compound & symmetry & system & functional & remark & binding energy E$_{b}$ between the vacancy and the O interstitial (zero-point vibrations omitted, positive if binding is favourable) [eV] & O–vacancy binding energy (relative to interstitial O, positive for attraction, with r2SCAN ZPE correction) [eV] \\
\hline
NbC & Fm-3m & O trapped at a vacancy of Nb, O next to 5 Nb, host C displaced off the lattice sites & PBEsol on rescaled r2SCAN geometries & not checked against measurements & 4.15 & 4.15 \\